{"compound": "orthorhombic Al1 Ga3 Mg2 Pd10", "space_group": "Amm2", "method": "DFT (PBEsol)", "formation energy from the elements [eV/atom]": -0.67}